{"compound": "BeZn2Se2Te", "space_group": "P3m1", "method": "DFT (PBEsol)", "computed band gap [eV]": 1.32}
{"compound": "strontium magnesium silver phosphide Sr3Mg2Ag2P4", "space_group": "P-3m1", "method": "TASK", "hole mass (harmonic mean over directions) [m_e]": 0.195}
{"compound": "Mg2Zn2SSe3", "space_group": "R3m", "method": "PET-OMAD-S (machine-learned potential)", "formation energy [eV/atom]": -0.95}
{"compound": "sodium indium fluoride Na5InF8", "space_group": "I-4", "method": "DFT (r2SCAN)", "formation energy [eV/atom]": -2.94}
{"compound": "gold lead antimonide AuPbSb", "space_group": "F-43m", "system": "lattice parameters set to AuSnSb values", "method": "optB88-vdW", "bulk modulus [GPa]": 74}
{"compound": "rubidium cobalt fluoride Rb2CoF4", "space_group": "I4/mmm", "system": "FM", "method": "DFT (LDA)", "magnetic moment [μB/atom]": 0.43}
{"compound": "indium gallium aluminum arsenide InGa5Al2As8", "space_group": "C2", "system": "under 3 GPa pressure", "method": "DFT (PBEsol)", "hole mass (harmonic mean over directions) [m_e]": 0.136}
{"compound": "intermetallic TiAu3", "space_group": "Pmmn", "method": "vdW-DF-cx", "density of states within about 0.2 eV of the Fermi level [states/eV per atom]": 0.662}
{"compound": "Ga3AlTeSeS2", "space_group": "P1", "system": "0% unlike-species pairs, P1 ordering", "method": "r²SCAN+D3(BJ)", "volume [Å³/atom]": 24.6}
{"compound": "Mg2Ti2Ir2InAl", "space_group": "P-4m2", "system": "+1% biaxial strain in the (001) plane", "method": "DFT (r2SCAN)", "hole mass (harmonic mean over directions) [m_e]": 0.662, "median energy of the optical transitions [eV]": 2.670, "energy relative to the unstrained cell [meV/atom]": 1.297, "mean in-plane stress, positive in tension [GPa]": 1.395}
{"compound": "intermetallic Na2Hg2CaBi2", "space_group": "R-3m", "method": "LDA (VWN)", "density of states within about 0.2 eV of the Fermi level [states/eV per atom]": 0.361}
{"compound": "Ti5Fe4Au", "space_group": "P4/mmm", "method": "DFT (r2SCAN)", "formation energy [eV/atom]": -0.25}
{"compound": "In2GaBP4", "space_group": "P1", "method": "PET-OMat-S+D3(BJ) (machine-learned potential)", "energy relative to the Pmm2 order [meV/atom]": -11.82}
{"compound": "CsCl-type InSe", "experimental value": "InSe (rhombohedral, R3m): formation enthalpy -118 kJ/mol (298 K)", "method": "DFT (PBEsol)", "formation energy [eV/atom]": -0.22}
{"compound": "hexagonal GeSb4Te7", "space_group": "P-3m1", "experimental value": "GeSb4Te7 (amorphous): optical gap 0.5 eV (film, optical transmission)", "method": "r²SCAN+rVV10", "computed band gap [eV]": 0.34}
{"compound": "barium indium oxide Ba3In2O6", "space_group": "I4/mmm", "system": "(001) in-plane biaxial strain of -1.6%", "method": "DFT (r2SCAN)", "refractive index at 589 nm": 2.276, "extinction coefficient at 589 nm": 0.023, "refractive index at 193 nm": 2.402, "extinction coefficient at 193 nm": 0.751}